First-principles data

## Y2In2Se3S3 [P1, #1]
DFT (r2SCAN) results
mean distance from S to its 4 nearest neighbours: 2.746 Å

## Cd2HgZnSeS3 [Pmm2, #25]
hybrid DFT (HSE06) results
mean distance from S to its 4 nearest neighbours: 2.522 Å

## Mg3TeS2 [Cmc21, #36]
DFT (r2SCAN) results
mean distance from S to its 4 nearest neighbours: 2.460 Å

## Cu4Zr2Se5S [Cm, #8]
hybrid DFT (HSE06) results
mean distance from S to its 4 nearest neighbours: 2.565 Å
mean distance from Se to its 4 nearest neighbours: 2.538 Å

## MgCd3Te2SSe [Pm, #6]
DFT (r2SCAN) results
mean distance from S to its 4 nearest neighbours: 2.545 Å
mean distance from Te to its 4 nearest neighbours: 2.815 Å

## CuHgInTe2S [P1, #1]
DFT (r2SCAN) results
mean distance from S to its 4 nearest neighbours: 2.522 Å

## Y4Se5S [P-1, #2]
DFT (r2SCAN) results
mean distance from S to its 4 nearest neighbours: 2.795 Å

## Li2InAlSe3S [P1, #1]
DFT (r2SCAN) results
mean distance from S to its 4 nearest neighbours: 2.415 Å